formula & symmetry & theory & net spin moment [μB per atom] \\
\hline
Mo$_3$CoPt$_2$Ni$_2$ & #47 & GGA-PBEsol & 0.0 \\
Lu$_2$TiNbO$_7$ & #63 & GGA-PBEsol & 0.1 \\